Calculated properties

Q: What does HSE06 hybrid DFT give for In2GaPAs2 (P3m1)?
A: The calculated smallest valence-to-conduction band gap at the same k-point is 0.276 eV.

Q: What does HSE06@PBE give for an ultrathin sheet of MoSeTe (P-3m1) (3 ML)?
A: The calculated smallest valence-to-conduction band gap at the same k-point is 1.852 eV.

Task: estimate the HSE06@PBE result for the Mg2Cd2HgTeSe4(100) surface (C2) (d_slab = 4.8 Å).
Answer: calculated smallest valence-to-conduction band gap at the same k-point 2.100 eV

Q: What does HSE06@PBE give for the BaCdSbF(100) surface (P4/nmm) (d_slab = 4.6 Å)?
A: The calculated smallest valence-to-conduction band gap at the same k-point is 1.185 eV.